Calculated properties

Calculations on PaPb<sub>2</sub>Na<sub>3</sub>Se<sub>6</sub> [C2/m, No. 12] with r2SCAN+SOC yield a spin-orbit-induced spin splitting in the valence band of 0.00 meV, an α (VB spin splitting) of 0.00 eV Å, a spin splitting Δ<sub>CB</sub> of 0.00 meV and a conduction-band spin-splitting coefficient α of 0.00 eV Å. With r2SCAN+SOC, we obtain for IrLaSi [P4/nmm, No. 129] a spin-orbit-induced spin splitting in the valence band of 0.00 meV, an α (VB spin splitting) of 0.00 eV Å, a spin splitting Δ<sub>CB</sub> of 0.00 meV and a conduction-band spin-splitting coefficient α of 0.00 eV Å. With r2SCAN+SOC, we obtain for C<sub>21</sub>H<sub>15</sub>BiO<sub>6</sub> [R3, No. 146] a spin-orbit-induced spin splitting in the valence band of 0.00 meV and a spin splitting Δ<sub>CB</sub> of 98 meV. With r2SCAN+SOC, we obtain for BaSO<sub>4</sub> [Cmcm, No. 63] a spin-orbit-induced spin splitting in the valence band of 0.00 meV, an α (VB spin splitting) of 0.00 eV Å, a spin splitting Δ<sub>CB</sub> of 0.00 meV and a conduction-band spin-splitting coefficient α of 0.00 eV Å. With r2SCAN+SOC, we obtain for C4H10Cl4HfSe2 [P21] a spin-orbit-induced spin splitting in the valence band of 1 meV, a spin splitting Δ<sub>CB</sub> of 22 meV and a conduction-band spin-splitting coefficient α of 0.13 eV Å. With r2SCAN+SOC, we obtain for SrSn2S4 [Pnma] a spin-orbit-induced spin splitting in the valence band of 0.00 meV, an α (VB spin splitting) of 0.00 eV Å, a spin splitting Δ<sub>CB</sub> of 0.00 meV and a conduction-band spin-splitting coefficient α of 0.00 eV Å. Calculations on C<sub>2</sub>H<sub>2</sub>KN<sub>9</sub> [P2<sub>1</sub>/c, No. 14] with r2SCAN+SOC yield a spin-orbit-induced spin splitting in the valence band of 0.00 meV, an α (VB spin splitting) of 0.00 eV Å, a spin splitting Δ<sub>CB</sub> of 0.00 meV and a conduction-band spin-splitting coefficient α of 0.00 eV Å. Calculations on MgTlTeI [P3m1, No. 156] with r2SCAN+SOC yield a spin-orbit-induced spin splitting in the valence band of 0.00 meV, an α (VB spin splitting) of 0.09 eV Å and a spin splitting Δ<sub>CB</sub> of 560 meV. With r2SCAN+SOC, we obtain for ZrSr<sub>2</sub>Te<sub>4</sub> [Pbam, No. 55] a spin-orbit-induced spin splitting in the valence band of 0.00 meV, an α (VB spin splitting) of 0.00 eV Å, a spin splitting Δ<sub>CB</sub> of 0.00 meV and a conduction-band spin-splitting coefficient α of 0.00 eV Å. With r2SCAN+SOC, we obtain for ZnNaRbTe<sub>2</sub> [C2/c, No. 15] a spin-orbit-induced spin splitting in the valence band of 0.00 meV, an α (VB spin splitting) of 0.00 eV Å, a spin splitting Δ<sub>CB</sub> of 0.00 meV and a conduction-band spin-splitting coefficient α of 0.00 eV Å. With r2SCAN+SOC, we obtain for LaSbO<sub>4</sub> [P2<sub>1</sub>/c, No. 14] a spin-orbit-induced spin splitting in the valence band of 0.00 meV, an α (VB spin splitting) of 0.00 eV Å, a spin splitting Δ<sub>CB</sub> of 0.00 meV and a conduction-band spin-splitting coefficient α of 0.00 eV Å. Calculations on SnTiO<sub>4</sub> [Cm, No. 8] with r2SCAN+SOC yield a spin-orbit-induced spin splitting in the valence band of 0.00 meV and a spin splitting Δ<sub>CB</sub> of 0.00 meV. Calculations on C<sub>20</sub>H<sub>10</sub>F<sub>6</sub> [C2/c, No. 15] with r2SCAN+SOC yield a spin-orbit-induced spin splitting in the valence band of 0.00 meV, an α (VB spin splitting) of 0.00 eV Å, a spin splitting Δ<sub>CB</sub> of 0.00 meV and a conduction-band spin-splitting coefficient α of 0.00 eV Å. With r2SCAN+SOC, we obtain for KNa<sub>2</sub>O<sub>2</sub>H [I4mm, No. 107] a spin-orbit-induced spin splitting in the valence band of 0.00 meV and a spin splitting Δ<sub>CB</sub> of 0.00 meV. Calculations on Ag<sub>8</sub>SeCl<sub>6</sub> [R-3, No. 148] with r2SCAN+SOC yield a spin-orbit-induced spin splitting in the valence band of 0.00 meV, an α (VB spin splitting) of 0.00 eV Å, a spin splitting Δ<sub>CB</sub> of 0.00 meV and a conduction-band spin-splitting coefficient α of 0.00 eV Å. Calculations on Rb2NaIn3Br6 [C2/m] with r2SCAN+SOC yield a spin-orbit-induced spin splitting in the valence band of 0.00 meV, an α (VB spin splitting) of 0.00 eV Å, a spin splitting Δ<sub>CB</sub> of 0.00 meV and a conduction-band spin-splitting coefficient α of 0.00 eV Å. Calculations on ZrLaSbO<sub>6</sub> [P312, No. 149] with r2SCAN+SOC yield a spin-orbit-induced spin splitting in the valence band of 14 meV, an α (VB spin splitting) of 0.13 eV Å and a spin splitting Δ<sub>CB</sub> of 0.00 meV. With r2SCAN+SOC, we obtain for RbY2Cu3S5 [Cmcm] a spin-orbit-induced spin splitting in the valence band of 0.00 meV, an α (VB spin splitting) of 0.00 eV Å, a spin splitting Δ<sub>CB</sub> of 0.00 meV and a conduction-band spin-splitting coefficient α of 0.00 eV Å. Calculations on AuNaP<sub>2</sub> [C2/c, No. 15] with r2SCAN+SOC yield a spin-orbit-induced spin splitting in the valence band of 0.00 meV, an α (VB spin splitting) of 0.00 eV Å, a spin splitting Δ<sub>CB</sub> of 0.00 meV and a conduction-band spin-splitting coefficient α of 0.00 eV Å. With r2SCAN+SOC, we obtain for Cs3InSe3 [C2/m] a spin-orbit-induced spin splitting in the valence band of 0.00 meV, an α (VB spin splitting) of 0.00 eV Å, a spin splitting Δ<sub>CB</sub> of 0.00 meV and a conduction-band spin-splitting coefficient α of 0.00 eV Å. Calculations on Hg<sub>3</sub>Nb<sub>2</sub>SO<sub>4</sub>F<sub>10</sub> [Fdd2, No. 43] with r2SCAN+SOC yield a spin-orbit-induced spin splitting in the valence band of 0.00 meV, a spin splitting Δ<sub>CB</sub> of 0.00 meV and a conduction-band spin-splitting coefficient α of 0.08 eV Å. Calculations on Cs4BeBi2 [R-3m] with r2SCAN+SOC yield a spin-orbit-induced spin splitting in the valence band of 0.00 meV, an α (VB spin splitting) of 0.00 eV Å, a spin splitting Δ<sub>CB</sub> of 0.00 meV and a conduction-band spin-splitting coefficient α of 0.00 eV Å. Calculations on CaTa2O3(PO4)2 [C2/c] with r2SCAN+SOC yield a spin-orbit-induced spin splitting in the valence band of 0.00 meV, an α (VB spin splitting) of 0.00 eV Å, a spin splitting Δ<sub>CB</sub> of 0.00 meV and a conduction-band spin-splitting coefficient α of 0.00 eV Å. With r2SCAN+SOC, we obtain for TaSbO4 [Pc] a spin-orbit-induced spin splitting in the valence band of 6 meV, an α (VB spin splitting) of 0.15 eV Å and a spin splitting Δ<sub>CB</sub> of 52 meV.